Calculations on α-aluminum hydride (at 15 GPa) with DFT-PBE yield a hole effective mass m$_{h}$* harmonically averaged over directions of 0.802 m_0. With DFT-r2SCAN, we obtain for ScAl2N3 (I-4m2) (on the lattice of GaAl2N3) a hole effective mass m$_{h}$* harmonically averaged over directions of 1.667 m_0.